First-principles data

LC-ωPBE-D3(BJ)/SMD//B3LYP-D4 predicts that the wet-etch step in which aqueous HF₂⁻ breaks the Sn-O bond of the SnO₂ cluster model Sn(OH)₃-OSn(OH)₃ (extra explicit waters: 4, etchant: 1 M, path: new group binds to the metal first) (remark: this method missed its lab check; includes the metal's uptake of water; the metal may hold too few waters; forms with a further bridge, which can be much lower, were left out) has a Gibbs energy of the product complex relative to the separated reactants (25 °C) of -136.8 kJ/mol.
PBE0-D3(BJ)/SMD//B3LYP-D4 gives the aqueous reaction of HF with the In-silicate model cluster [In(OH)₃-OSi(OH)₃]⁻ to break the In-O bond (extra explicit waters: 3, etchant: 1 M, path: new group binds to the metal first) (remark: this method missed its lab check; includes the metal's uptake of water; the metal may hold too few waters; forms with a further bridge, which can be much lower, were left out) a Gibbs energy of the product complex relative to the separated reactants (25 °C) of -18.2 kJ/mol.
r²SCAN-D4/SMD//B3LYP-D4 predicts that the hydrolysis of the Si–O bond of Si(CH₃)₂(OH)-OH (a low-k organosilicate cluster model) in aqueous solution (+3 explicit H2O, pure H2O, associative) (remark: this method missed its lab check) has a Gibbs energy of the product complex relative to the separated reactants (25 °C) of 7.2 kJ/mol.
LC-ωPBE-D3(BJ)/SMD//B3LYP-D4 predicts that the reaction SiF₃-OSi(OH)₃ + CH3COOH (aq, Si-O cleavage, SiO₂ cluster model) (associative pathway, 3 additional explicit waters, etchant concentration 1 mol/L) (remark: this method missed its lab check) has a Gibbs energy of the product complex relative to the separated reactants (25 °C) of 30.7 kJ/mol.
PBE0-D3(BJ)/SMD//B3LYP-D4 predicts that the aqueous cleavage of the Sn-O bond of Sn(OH)3-OIn(OH)2(H2O) (a cluster model of an oxide of In, Ga, Zn or Sn, such as IGZO or ITO) by OH⁻ (3 further explicit waters, etchant at 1 mol/L, hydrolysis) (remark: this method missed its lab check; includes the metal's uptake of water; the metal may hold too few waters; forms with a further bridge, which can be much lower, were left out) has a Gibbs energy of the product complex relative to the separated reactants (25 °C) of -82.6 kJ/mol.
PBE0-D3(BJ)/SMD//B3LYP-D4 gives Si–O bond cleavage in Si(OH)₂F-OSiH₃ (a cluster model of SiO₂) by H₃PO₄ in aqueous solution (no explicit water beyond the model, etchant concentration 1 mol·L⁻¹, associative mechanism) (remark: this method missed its lab check) a Gibbs energy of the product complex relative to the separated reactants (25 °C) of 27.5 kJ/mol.
r²SCAN-D4/SMD//B3LYP-D4 predicts that F⁻-induced Si–O bond scission in the SiO₂ model cluster SiF₃-OSiH₃ in water (associative pathway, 2 additional explicit waters, etchant concentration 1 mol/L) (remark: this method missed its lab check) has a Gibbs energy of the product complex relative to the separated reactants (25 °C) of -39.7 kJ/mol.
LC-ωPBE-D3(BJ)/SMD//B3LYP-D4 predicts that the wet-etch step in which aqueous HF₂⁻ breaks the Ti-O bond of the TiO₂ cluster model Ti(OH)₃-OTi(OH)₃ (1 M etchant, no further explicit water, pathway beginning with the metal binding the incoming group) (remark: this method missed its lab check; includes the metal's uptake of water; the metal may hold too few waters; with so few waters the separated reactants lie too high, so the etchant seems too reactive; forms with a further bridge, which can be much lower, were left out) has a Gibbs energy of the product complex relative to the separated reactants (25 °C) of -30.2 kJ/mol.
r²SCAN-D4/SMD//B3LYP-D4 gives the aqueous cleavage of the Ti-N bond of Ti(OH)3-NHTi(OH)3 (a cluster model of the oxidised surface of a nitride of Ti) by two HF (1 M pre-complexed etchant, +3 explicit H2O, new metal-ligand bond forms first) (remark: this method missed its lab check; includes the metal's uptake of water; the metal may hold too few waters; forms with a further bridge, which can be much lower, were left out) a Gibbs energy of the product complex relative to the separated reactants (25 °C) of -174.8 kJ/mol.
r²SCAN-D4/SMD//B3LYP-D4 predicts that the aqueous cleavage of the Sc-O bond of Sc(OH)2(H2O)-OSc(OH)2(H2O) (a cluster model of Sc2O3) by HF2⁻ (3 further explicit waters, etchant at 1 mol/L, a path on which the metal first binds the new group) (remark: this method missed its lab check; includes the metal's uptake of water; the metal may hold too few waters; forms with a further bridge, which can be much lower, were left out) has a Gibbs energy of the product complex relative to the separated reactants (25 °C) of -118.5 kJ/mol.
r²SCAN-D4/SMD//B3LYP-D4 gives the aqueous cleavage of the Si-O bond of Si(OH)3-OH by water (helped by F⁻) (associative pathway, 3 additional explicit waters, etchant concentration 1 mol/L) (remark: this method missed its lab check) a Gibbs energy of the product complex relative to the separated reactants (25 °C) of -2.5 kJ/mol.
r²SCAN-D4/SMD//B3LYP-D4 gives the aqueous cleavage of the Si-Si bond of Si(OH)2-Si on an edge of a ten-atom cage cut from silicon and capped with H, as on a (100) face (a cluster model of silicon) by water (helped by H3PO4) (3 further explicit waters, etchant at 1 mol/L, associative path) (remark: this method missed its lab check) a Gibbs energy of the product complex relative to the separated reactants (25 °C) of -65.0 kJ/mol.
LC-ωPBE-D3(BJ)/SMD//B3LYP-D4 gives the aqueous cleavage of the Sn-O bond of Sn(OH)3-OSi(OH)3 (a cluster model of a silicate of Sn) by F⁻ (3 further explicit waters, etchant at 1 mol/L, a path on which the metal first binds the new group) (remark: this method missed its lab check; includes the metal's uptake of water; the metal may hold too few waters; forms with a further bridge, which can be much lower, were left out) a Gibbs energy of the product complex relative to the separated reactants (25 °C) of -47.6 kJ/mol.
ωB97M-V/SMD//B3LYP-D4 gives Si-O bond cleavage in Si(OH)₃-OH by NH₃ in aqueous solution (associative pathway, 3 additional explicit waters, etchant concentration 1 mol/L) (remark: this method missed its lab check) a Gibbs energy of the product complex relative to the separated reactants (25 °C) of 81.4 kJ/mol.
r²SCAN-D4/SMD//B3LYP-D4 predicts that Si–O bond cleavage in Si(OSiH₃)₂F-OSiH₃ (a cluster model of SiO₂) by H₃PO₄ together with H₃O⁺ in aqueous solution (explicit solvation by 3 extra waters, 1 molar etchant in preassociated form, associative channel) (remark: this method missed its lab check) has a Gibbs energy of the product complex relative to the separated reactants (25 °C) of 43.3 kJ/mol.
ωB97M-V/C-PCM//B3LYP-D4 predicts that the aqueous oxidation of the Si-H bond of SiF3-H by peracetic acid with HF (multi-step oxidation pathway, 3 extra explicit waters, 1 mol L⁻¹ pre-associated etchant) (remark: this method missed its lab check) has a Gibbs energy of the product complex relative to the separated reactants (25 °C) of -465.4 kJ/mol.
LC-ωPBE-D3(BJ)/SMD//B3LYP-D4 gives Si–O bond cleavage in SiF₃-OSi(OH)₃ (a cluster model of SiO₂) by HF in aqueous solution (associative pathway, 2 additional explicit waters, etchant concentration 1 mol/L) (remark: this method missed its lab check) a Gibbs energy of the product complex relative to the separated reactants (25 °C) of 18.4 kJ/mol.
ωB97M-V/SMD//B3LYP-D4 gives acidic Ga–As hydrolysis (cluster: Ga(OH)₂(H₂O)-AsH₂, model for: GaAs, etchant: aq. H₃O⁺) (cluster-continuum, 1 added explicit waters, etchant at 1 M, hydrolysis path) (remark: this method missed its lab check; includes the metal's uptake of water; the metal may hold too few waters; with so few waters the separated reactants lie too high, so the etchant seems too reactive) a Gibbs energy of the product complex relative to the separated reactants (25 °C) of -10.3 kJ/mol.
r²SCAN-D4/SMD//B3LYP-D4 gives acidic Al–O hydrolysis (cluster: Al(OH)₂(H₂O)-OAl(OH)₂(H₂O), model for: Al₂O₃, etchant: aq. H₃O⁺) (with 3 extra water molecules treated explicitly, 1 mol L⁻¹ etchant, via hydrolysis) (remark: this method missed its lab check; includes the metal's uptake of water; the metal may hold too few waters; forms with a further bridge, which can be much lower, were left out) a Gibbs energy of the product complex relative to the separated reactants (25 °C) of -32.0 kJ/mol.
LC-ωPBE-D3(BJ)/SMD//B3LYP-D4 gives the aqueous cleavage of the In-P bond of In(OH)2(H2O)-PH2 (a cluster model of InP) by HF (4 further explicit waters, etchant at 1 mol/L, a path on which the metal first binds the new group) (remark: this method missed its lab check; includes the metal's uptake of water; the metal may hold too few waters) a Gibbs energy of the product complex relative to the separated reactants (25 °C) of -7.0 kJ/mol.
LC-ωPBE-D3(BJ)/SMD//B3LYP-D4 predicts that hydrolysis of the Si–O bond in the SiO₂ cluster model Si(OSiH₃)(OH)₂-OH by H2O in aqueous solution (+3 explicit H2O, pure H2O, associative) (remark: this method missed its lab check) has a Gibbs energy of the product complex relative to the separated reactants (25 °C) of 10.8 kJ/mol.
PBE0-D3(BJ)/SMD//B3LYP-D4 predicts that the aqueous cleavage of the Si-O bond of Si(C(CH3)3)(OH)2-OSiH3 (a cluster model of a low-k film or a silane's monolayer) by H3PO4 (3 further explicit waters, etchant at 1 mol/L, associative path) (remark: this method missed its lab check) has a Gibbs energy of the product complex relative to the separated reactants (25 °C) of 16.9 kJ/mol.
r²SCAN-D4/SMD//B3LYP-D4 predicts that the wet-etch step in which aqueous OH⁻ breaks the Ge-Si bond of the SiGe cluster model Ge(SiH₃)(OH)₂-SiH₃ (associative pathway, 4 additional explicit waters, etchant concentration 1 mol/L) (remark: this method missed its lab check) has a Gibbs energy of the product complex relative to the separated reactants (25 °C) of -21.3 kJ/mol.